| Formula | Case | Theory | Remark | Result |
|---|---|---|---|---|
| H-covered Si(001)-2×1 with unrebonded SB steps | reaction PH3(g) + H* → PH2* + H2(g) (exchange with a surface group; the two bonds swap partners) at a surface Si atom at a step's edge, 4.73 nm² cell | transition-state theory on HSE06-D3(BJ)//r2SCAN+rVV10 | not checked against measurements | log₁₀ of the rate of crossing the barrier from the gas, per free site, in s⁻¹, at p = 1 Torr and T = 400 °C -11.7; log₁₀ of the rate of crossing the barrier from the gas, per free site, in s⁻¹, at p = 1 Torr and T = 600 °C -8.4; log₁₀ of the rate of crossing the barrier from the gas, per free site, in s⁻¹, at p = 1 Torr and T = 800 °C -6.2; log₁₀ of the rate of crossing the barrier from the gas, per free site, in s⁻¹, at p = 1 Torr and T = 1000 °C -4.7; log10(k/s⁻¹) from the adsorbed state at 400 °C -4.8; log10(k/s⁻¹) from the adsorbed state at 600 °C -1.2 |
| crystalline SiO2 in the α-cristobalite form, (101) face, with 4.9 F atoms/nm² | ligand transfer F* + SiCl3(CH3) → Cl* + SiFCl2(CH3), which hands Cl to a top Si atom (originally bonded to 3 O and 1 F), surface unit cell of 1.63 nm² | transition-state theory on HSE06-D3(BJ)//r2SCAN+rVV10 | r2SCAN+rVV10 missed its lab check on barriers | log10 of the rate per vacant site in s⁻¹ for barrier crossing from the gas phase, 1 Torr and 150 °C -20.0; log10 of the rate per vacant site in s⁻¹ for barrier crossing from the gas phase, 1 Torr and 250 °C -16.1; log10 of the rate per vacant site in s⁻¹ for barrier crossing from the gas phase, 1 Torr and 350 °C -13.4; log10(k/s⁻¹) from the adsorbed state at 150 °C -13.3; log10(k/s⁻¹) from the adsorbed state at 250 °C -8.5; log10(k/s⁻¹) from the adsorbed state at 350 °C -5.3 |
| Si0.5Ge0.5(100)-(2×1) slab with every dimer atom bonded to a single H | etch step (*Si)2(*SiH)GeH + HCl(g) → (*Si)(*SiH)GeHCl + *SiH (HCl breaking the Ge-Si back bond), Ge site with initial d(Ge–H) = 1.54 Å and d(Ge–Si) = 2.40, 2.41, 2.44 Å, 1.22 nm² supercell | transition-state theory on rev-vdW-DF2//r2SCAN+rVV10 | r2SCAN+rVV10 missed its lab check on barriers; a lower path may exist; one random arrangement of the alloy; other bonds change too | log10 of the rate per vacant site in s⁻¹ for barrier crossing from the gas phase, 1 Torr and 25 °C -22.1; log10 of the rate per vacant site in s⁻¹ for barrier crossing from the gas phase, 1 Torr and 250 °C -11.4; log10 of the rate per vacant site in s⁻¹ for barrier crossing from the gas phase, 1 Torr and 600 °C -5.6; log10(k/s⁻¹) from the adsorbed state at 25 °C -15.6; log10(k/s⁻¹) from the adsorbed state at 250 °C -3.9 |